First-principles data

Ba2Ge2AsP3 (space group C2), -0.8% uniaxial strain along [001]
functional: DFT-HSE06
calculated smallest direct gap: 1.478 eV
strain-induced change in total energy: 0.440 meV per atom
uniaxial tensile stress (negative in compression): -0.633 GPa